compound; case; method; remark; ΔG(lower → upper point) at T = 25 °C using the barrier-determining pair from ωB97M-V [kJ/mol]
aqueous germanium–hydrogen bond oxidation in the Ge(SiH₃)₂(OH)–H cluster model of SiGe with HO₂⁻ as the oxidizing agent; one-step oxidation pathway at c_etchant = 1 M, model with 3 additional explicit H₂O; B3LYP-D4/C-PCM; "this method missed its lab check; ωB97M-V's barriers for Ge and SiGe are far above those from measured etch rates"; 99.6